DFT results

Compound, Symmetry, Functional, Result, lab value
LiAgGa2S4, "Pc, monoclinic", r²SCAN, density 3.81 g/cm^3; energy relative to the most stable decomposition products 0 meV/atom; crystal binding energy relative to isolated atoms 3.64 eV atom⁻¹, -
Pb3ZrTi2O9, "Pmm2, orthorhombic", r2SCAN+U, density 7.74 g/cm^3; energy relative to the most stable decomposition products 22 meV/atom, -
ZnInGaS4, "I-4, tetragonal", r2SCAN+rVV10, density 4.02 g/cm^3; energy relative to the most stable decomposition products 14 meV/atom; crystal binding energy relative to isolated atoms 3.66 eV atom⁻¹, -
Nb5Mo4, I4/mmm, r²SCAN, density 9.31 g/cm^3; energy relative to the most stable decomposition products 14 meV/atom; crystal binding energy relative to isolated atoms 6.19 eV atom⁻¹; density of states at the Fermi energy 0.62 per eV per atom, -
Bi2Se3, "C2/m, monoclinic", r2SCAN+rVV10, density 7.56 g/cm^3; energy relative to the most stable decomposition products 62 meV/atom; crystal binding energy relative to isolated atoms 3.02 eV atom⁻¹, "Bi2Se3 (R-3m): density = 7.27 g/cm³ (solid at its melting point), cohesive energy = 2.62 eV per atom (heats of formation)"
CeCuIn, "P-62m, hexagonal", r²SCAN, density 7.77 g/cm^3; energy relative to the most stable decomposition products -10 meV/atom; crystal binding energy relative to isolated atoms 3.82 eV atom⁻¹; density of states at the Fermi energy 0.82 per eV per atom, -
MgIn2Te4, "I-4, tetragonal", r2SCAN+rVV10, density 5.15 g/cm^3; crystal binding energy relative to isolated atoms 3.05 eV atom⁻¹, "MgIn2Te4 (β-Cu2HgI4 type, I-42m): density = 5.39 g/cm³"
La12Ni6Cd, "Im-3, cubic", r²SCAN, density 6.65 g/cm^3; energy relative to the most stable decomposition products -13 meV/atom; crystal binding energy relative to isolated atoms 4.26 eV atom⁻¹; density of states at the Fermi energy 0.93 per eV per atom, -